{"formula": "TaMoS3Se", "sg": "P1", "case": "W substituting for Mo (next to 3 S and 3 Se), 1 in 4", "xc": "rVV10", "cell parameter a [Å]": 3.330, "b lattice parameter [Å]": 5.776, "c [Å]": 12.90, "average of the 6 shortest interatomic distances from the doping site [Å]": 2.512, "change in cell volume per atom [%]": -0.036}
{"formula": "V6Ge2P", "sg": "P31m", "xc": "DFT (r2SCAN)", "cell parameter a [Å]": 6.660, "c [Å]": 3.128}